First-principles data

1. La₄MgGa [Pm]: r²SCAN La 5d PDOS per atom integrated over occupied states 2.5, lanthanum 5d band centre (filled states only, Fermi level at zero) -1.21 eV, La 4f PDOS per atom integrated over occupied states 0.1, lanthanum 4f band centre (filled states only, Fermi level at zero) -0.75 eV, Ga 4s PDOS per atom integrated over occupied states 1.2, gallium 4s band centre (filled states only, Fermi level at zero) -5.84 eV
2. Hf2SeS3 [P-3m1]: r2SCAN+rVV10 shifted to the HSE06 gap ordinary-ray index of refraction at a wavelength of 589 nm 3.49, refractive index at 589 nm for light polarized along c 2.92
3. Cu₂AsS₃ [Cmc2₁]: r²SCAN C11 107 GPa, C12 49.2 GPa, C13 37.2 GPa, C22 75.7 GPa, C23 40.9 GPa, C33 123 GPa
4. ordered Sc₃Ga₀.₅Al₀.₅ [P4/mmm]: r²SCAN theoretical band-gap energy 0.0 eV
5. Pr₃CCl₅ [C2/c]: r2SCAN+rVV10 Pr 5d PDOS per atom integrated over occupied states 1.8, C 2p PDOS per atom integrated over occupied states 3.1, band center ε_2p − E_VBM of occupied C states -0.46 eV, Cl 3p PDOS per atom integrated over occupied states 5.4, band center ε_3p − E_VBM of occupied Cl states -4.05 eV
6. C20H12Cl2N2Pd [P-1]: r2SCAN+rVV10 shifted to the HSE06 gap refractive index in the long-wavelength limit 2.03, ε∞ 4.14, 589 nm refractive index 2.21, long-wavelength Δn 0.626, Δn at 589 nm 0.826, νd 6.0
7. Eu₂SnS₄ [Pbam]: r2SCAN+rVV10 interband ε2 at 0.5 eV 24, interband ε2 at 0.75 eV 8.7, interband ε2 at 1 eV 2.9, interband ε2 at 1.25 eV 0.67, interband ε2 at 1.5 eV 0.65, interband ε2 at 2 eV 1.3
8. MnTi₅N₆ [C2/m]: r²SCAN minimum titanium–nitrogen bond distance d_min 2.10 Å, minimum manganese–nitrogen bond distance d_min 2.15 Å
9. TiTaNbW [F4̄3m]: r²SCAN avg. Bader charge (Ti) 1.01 e, avg. Bader charge (Ta) 0.04 e, avg. Bader charge (Nb) 0.33 e, avg. Bader charge (W) -1.39 e
10. YSb3Te6 [P21/m]: r2SCAN+rVV10 average volume per atom 33 Å3/atom
11. Ca₆Ni₂Sn [Immm]: r²SCAN Ni 3d PDOS per atom integrated over occupied states 9.1, nickel 3d band centre (filled states only, Fermi level at zero) -1.43 eV, Sn 5s PDOS per atom integrated over occupied states 1.8, tin 5s band centre (filled states only, Fermi level at zero) -7.02 eV, Sn 5p PDOS per atom integrated over occupied states 4.3, tin 5p band centre (filled states only, Fermi level at zero) -1.58 eV
12. RbCoMoCl6 [C2]: r2SCAN+U+rVV10 average volume per atom 28 Å3/atom